DFT results

formula  space group  system  functional  remark  net spin moment of the cell [μB]  largest spin moment on one atom [μB]
rutile GeO₂  -  silver atom occupying a germanium lattice site, -2% biaxial strain in the (001) plane, 1/8 doping  PBE+D3  doubtful  0.500  0.177
Mo3 S8 W1  P6̄m2  rhenium atom occupying a molybdenum lattice site (site 2 of 2), 16.7% Re doping  LDA  doubtful  0.001  0.001
O4 Si1 Ti1  Cmmm  nitrogen atom occupying an oxygen lattice site (next to 1 Si and 2 Ti), sublattice concentration 1/16  PBEsol  -  0.995  0.387
zinc-blende SnC  F4̄3m  bismuth atom occupying a tin lattice site, sublattice concentration 1/16  PBEsol  doubtful: the moment doesn't fit the electron count, so bands are partly filled on this k-mesh  0.704  0.064